Computed values

[hybrid DFT (HSE06)] diamond cubic Si, Pb substitutional (Pb_Si): shortest Pb–Si bond length, q = 0 = 2.56 angstrom, off-center displacement of Pb (charge state 0) = 0.04 angstrom
[DD-RSH-CAM] zinc-blende Ge0.5Si0.5, Pb substituting for Ge (Pb_Ge): shortest Pb–Si bond length, q = 0 = 2.55 angstrom, off-center displacement of Pb (charge state 0) = 0.03 angstrom
[DD-RSH-CAM] ordered Ge0.25Si0.75 [P-4m2], Pb substituting for Ge (Pb_Ge), ordered alloy: shortest Pb–Si bond length, q = 0 = 2.58 angstrom, off-center displacement of Pb (charge state 0) = 0.00 angstrom